When InAlP2Se8 [P222] is calculated with r2SCAN and r2SCAN+rVV10 (remark: signs depend on the cell's orientation), the EO coefficient r41 is -3.91 pm/V, the EO coefficient r52 is -2.33 pm/V and the EO coefficient r63 is -1.86 pm/V. When La3Y13O24 [P1] is calculated with DFT (r2SCAN) (remark: signs depend on the cell's orientation), the EO coefficient r33 is -0.10 pm/V, the EO coefficient r41 is 0.08 pm/V, the EO coefficient r23 is -0.07 pm/V, the EO coefficient r43 is 0.04 pm/V, the EO coefficient r63 is 0.04 pm/V and the EO coefficient r52 is 0.04 pm/V. When orthorhombic ZnGeN2 is calculated with DFT (r2SCAN) (remark: signs depend on the cell's orientation), the EO coefficient r51 is 0.23 pm/V, the EO coefficient r42 is 0.18 pm/V, the EO coefficient r33 is -0.13 pm/V, the EO coefficient r23 is -0.03 pm/V and the EO coefficient r13 is -0.02 pm/V. When Zn2AuGaTe4 [I-42m] is calculated with r2SCAN and r2SCAN+rVV10 (remark: signs depend on the cell's orientation), the EO coefficient r41 is -5.70 pm/V and the EO coefficient r63 is -5.68 pm/V. When BaGeB2Se6 [P1] is calculated with DFT (r2SCAN) (remark: signs depend on the cell's orientation), the EO coefficient r33 is 1.60 pm/V, the EO coefficient r12 is -1.55 pm/V, the EO coefficient r32 is -1.36 pm/V, the EO coefficient r21 is 1.30 pm/V, the EO coefficient r62 is 0.97 pm/V and the EO coefficient r43 is -0.89 pm/V. When Ga2TiO5 [P21] is calculated with DFT (r2SCAN) (remark: signs depend on the cell's orientation), the EO coefficient r63 is 0.15 pm/V and the EO coefficient r32 is -0.05 pm/V. We ran DFT (r2SCAN) on BiScIn2O6 [R3] (remark: signs depend on the cell's orientation) and found that its EO coefficient r13 is -1.94 pm/V, its EO coefficient r33 is 1.29 pm/V, its EO coefficient r22 is -1.03 pm/V, its EO coefficient r11 is 0.83 pm/V, its EO coefficient r51 is 0.37 pm/V and its EO coefficient r41 is 0.20 pm/V. We ran r2SCAN and r2SCAN+rVV10 on KLaGeSe4 [P2_1] (remark: signs depend on the cell's orientation) and found that its EO coefficient r41 is 0.11 pm/V and its EO coefficient r63 is -0.10 pm/V. We ran r2SCAN and r2SCAN+rVV10 on LiI [P6_3mc] (remark: signs depend on the cell's orientation) and found that its EO coefficient r33 is 1.29 pm/V, its EO coefficient r13 is -0.43 pm/V and its EO coefficient r51 is -0.35 pm/V. We ran DFT (r2SCAN) on ZnTiSb2O6 [P1] (remark: signs depend on the cell's orientation) and found that its EO coefficient r41 is -4.26 pm/V, its EO coefficient r42 is 3.25 pm/V, its EO coefficient r23 is 2.12 pm/V, its EO coefficient r32 is -1.79 pm/V, its EO coefficient r43 is -1.49 pm/V and its EO coefficient r33 is 1.45 pm/V. When Bi2MgHfO6 [R3] is calculated with DFT (r2SCAN) (remark: signs depend on the cell's orientation), the EO coefficient r33 is 10.9 pm/V, the EO coefficient r13 is 10.6 pm/V, the EO coefficient r51 is 10.5 pm/V, the EO coefficient r22 is 6.38 pm/V, the EO coefficient r11 is 3.70 pm/V and the EO coefficient r41 is 3.09 pm/V. When Zn3In2Te6 [R3] is calculated with r2SCAN and r2SCAN+rVV10 (remark: signs depend on the cell's orientation), the EO coefficient r33 is -7.95 pm/V, the EO coefficient r13 is 2.73 pm/V, the EO coefficient r51 is 2.03 pm/V, the EO coefficient r11 is -0.44 pm/V, the EO coefficient r41 is 0.10 pm/V and the EO coefficient r22 is -0.03 pm/V. We ran r2SCAN and r2SCAN+rVV10 on K2HgSnSe4 [I-42m] (remark: signs depend on the cell's orientation) and found that its EO coefficient r63 is 2.03 pm/V and its EO coefficient r41 is 1.71 pm/V. When ordered AgAlSe1.5S0.5 [C2] is calculated with DFT (r2SCAN) (remark: signs depend on the cell's orientation), the EO coefficient r41 is -1.10 pm/V and the EO coefficient r22 is 0.17 pm/V. When LaY3O6 [C2] is calculated with DFT (r2SCAN) (remark: signs depend on the cell's orientation), the EO coefficient r22 is -0.35 pm/V, the EO coefficient r61 is 0.34 pm/V, the EO coefficient r32 is -0.27 pm/V, the EO coefficient r43 is -0.20 pm/V, the EO coefficient r41 is 0.08 pm/V and the EO coefficient r52 is 0.04 pm/V. When KLaSi(CN2)4 [P2_12_12] is calculated with DFT (r2SCAN) (remark: signs depend on the cell's orientation), the EO coefficient r41 is 1.10 pm/V, the EO coefficient r52 is 1.04 pm/V and the EO coefficient r63 is 0.84 pm/V. We ran DFT (r2SCAN) on Na2ZnGe2S6 [Cc] (remark: signs depend on the cell's orientation) and found that its EO coefficient r23 is -0.40 pm/V, its EO coefficient r33 is 0.31 pm/V, its EO coefficient r42 is 0.27 pm/V and its EO coefficient r31 is -0.06 pm/V. We ran r2SCAN and r2SCAN+rVV10 on CaMg2BiP [P3m1] (remark: signs depend on the cell's orientation) and found that its EO coefficient r33 is 2.79 pm/V, its EO coefficient r51 is 1.07 pm/V, its EO coefficient r22 is -1.05 pm/V and its EO coefficient r13 is 0.37 pm/V. We ran r2SCAN and r2SCAN+rVV10 on BaAu2SnSeS3 [P1] (remark: signs depend on the cell's orientation) and found that its EO coefficient r12 is -0.82 pm/V, its EO coefficient r61 is -0.66 pm/V, its EO coefficient r63 is -0.64 pm/V, its EO coefficient r41 is 0.58 pm/V, its EO coefficient r51 is -0.26 pm/V and its EO coefficient r42 is 0.08 pm/V. When TiO(IO3)2 [Cmc2_1] is calculated with r2SCAN and r2SCAN+rVV10 (remark: signs depend on the cell's orientation), the EO coefficient r33 is 25.2 pm/V, the EO coefficient r13 is 7.64 pm/V, the EO coefficient r51 is 3.84 pm/V, the EO coefficient r23 is 2.08 pm/V and the EO coefficient r42 is 1.20 pm/V. When K2NiF4-type SrLaCoO4 [I4mm] is calculated with r2SCAN and r2SCAN+U (remark: signs depend on the cell's orientation), the EO coefficient r13 is 7.10 pm/V, the EO coefficient r51 is 2.89 pm/V and the EO coefficient r33 is 1.05 pm/V. We ran r2SCAN and r2SCAN+rVV10 on In2S3 [Cmc2_1] (remark: signs depend on the cell's orientation) and found that its EO coefficient r23 is 2.66 pm/V, its EO coefficient r33 is -1.44 pm/V, its EO coefficient r42 is 0.91 pm/V, its EO coefficient r51 is -0.77 pm/V and its EO coefficient r13 is -0.12 pm/V. When MgBeO2 [Pna21] is calculated with DFT (r2SCAN) (remark: signs depend on the cell's orientation), the EO coefficient r33 is 2.24 pm/V, the EO coefficient r51 is -0.98 pm/V, the EO coefficient r13 is -0.96 pm/V, the EO coefficient r23 is -0.95 pm/V and the EO coefficient r42 is -0.65 pm/V. When ZnIn2Te4 [I-42m] is calculated with r2SCAN and r2SCAN+rVV10 (remark: signs depend on the cell's orientation), the EO coefficient r41 is 5.97 pm/V and the EO coefficient r63 is 4.78 pm/V. We ran r2SCAN and r2SCAN+rVV10 on HgIn4P4S [R3m] (remark: signs depend on the cell's orientation) and found that its EO coefficient r22 is 4.55 pm/V, its EO coefficient r51 is 4.31 pm/V, its EO coefficient r13 is 2.74 pm/V and its EO coefficient r33 is -2.34 pm/V. We ran r2SCAN and r2SCAN+rVV10 on Hg(IO3)2 [P2_1] (remark: signs depend on the cell's orientation) and found that its EO coefficient r22 is 7.10 pm/V, its EO coefficient r61 is 6.09 pm/V, its EO coefficient r52 is 3.08 pm/V, its EO coefficient r12 is 2.66 pm/V, its EO coefficient r43 is 1.62 pm/V and its EO coefficient r32 is 1.25 pm/V. We ran r2SCAN and r2SCAN+rVV10 on MgAl2TeSe3 [P1] (remark: signs depend on the cell's orientation) and found that its EO coefficient r41 is -1.91 pm/V, its EO coefficient r52 is -1.86 pm/V, its EO coefficient r63 is -1.67 pm/V, its EO coefficient r11 is -0.78 pm/V, its EO coefficient r53 is -0.69 pm/V and its EO coefficient r23 is -0.61 pm/V. When Na4SnO3 [Cc] is calculated with DFT (r2SCAN) (remark: signs depend on the cell's orientation), the EO coefficient r51 is 2.58 pm/V, the EO coefficient r13 is 2.52 pm/V, the EO coefficient r31 is -1.32 pm/V, the EO coefficient r53 is -1.11 pm/V, the EO coefficient r11 is -0.92 pm/V and the EO coefficient r23 is -0.59 pm/V. When CaGa4O7 [Pmn2_1] is calculated with DFT (r2SCAN) (remark: signs depend on the cell's orientation), the EO coefficient r23 is -5.05 pm/V, the EO coefficient r13 is 2.61 pm/V, the EO coefficient r33 is -1.36 pm/V, the EO coefficient r51 is 1.17 pm/V and the EO coefficient r42 is -0.46 pm/V. We ran DFT (r2SCAN) on CaTiSi2O7 [C2] (remark: signs depend on the cell's orientation) and found that its EO coefficient r61 is -0.85 pm/V and its EO coefficient r22 is 0.09 pm/V. When MoTe2 [P-6m2] is calculated with r2SCAN and r2SCAN+rVV10 (remark: signs depend on the cell's orientation), the EO coefficient r22 is -0.18 pm/V. We ran DFT (r2SCAN) on BeCdGe2P4 [I-4] (remark: signs depend on the cell's orientation) and found that its EO coefficient r41 is 2.25 pm/V, its EO coefficient r63 is 2.21 pm/V, its EO coefficient r51 is 0.48 pm/V and its EO coefficient r13 is 0.46 pm/V.